DFT results

* Fe2CoPtNi4 (Pmm2): PET-OMat-S (machine-learned potential) heat of formation -0.11 eV per atom
* SnSiGe8C2 (Cm), -0.8% biaxial strain in the (010) plane: GFN1-xTB (tight binding) volume 20.0 A^3/atom